Computed values

When HfTiCu₃ in P2₁/m (2 + 2 superlattice) is calculated with PBEsol, the mean distance from Ti to its 10 nearest neighbours is 2.711 Å and the mean distance from Hf to its 10 nearest neighbours is 2.772 Å.